Computed values

At the DFT (PBEsol) level, a substitutional Au impurity at the Pt site in FePtNi6 (space group #225) (1 in 4) (remark: doubtful) shows a net magnetic moment of the simulation cell (spin only) of 26.31 μB.
At the r2SCAN meta-GGA level, a substitutional N impurity at the O site in t-ZrO2 (1 in 16) shows a net magnetic moment of the simulation cell (spin only) of 1 μB and a maximum local spin moment of 0.545 μB.
At the r2SCAN meta-GGA level, a neutral H interstitial in WO3 (space group Pm-3m) (32-atom cell) shows a net magnetic moment of the simulation cell (spin only) of 1 μB and a maximum local spin moment of 0.384 μB.
According to r2SCAN meta-GGA, Ga substituting for Si in PbSi2C3 (space group Imm2) (1 in 10) (remark: doubtful: the moment doesn't fit the electron count, so bands are partly filled on this k-mesh) has a net magnetic moment of the simulation cell (spin only) of 0.772 μB and a maximum local spin moment of 0.099 μB.
At the DFT-LDA level, a substitutional Te impurity at the Br site in CdI2-type MgBr2 (under -0.5% of biaxial strain in the (0001) plane, 1 in 18) shows a net magnetic moment of the simulation cell (spin only) of 0.999 μB and a maximum local spin moment of 0.367 μB.
According to DFT (PBEsol), Pb substituting for K in KTaO3 (space group Pm-3m) (12.5% Pb) (remark: doubtful) has a net magnetic moment of the simulation cell (spin only) of 0.087 μB and a maximum local spin moment of 0.005 μB.
According to r2SCAN meta-GGA, a substitutional Sb impurity at the S site in RbLiS (space group #129) (1 in 8) has a net magnetic moment of the simulation cell (spin only) of 1 μB and a maximum local spin moment of 0.295 μB.
At the DFT (PBE) level, a substitutional Ni impurity at the Fe site in NaFeO2 (space group #12) (1 in 8) (remark: doubtful: the moment doesn't fit the electron count, so bands are partly filled on this k-mesh) shows a net magnetic moment of the simulation cell (spin only) of 2.965 μB and a maximum local spin moment of 3.549 μB.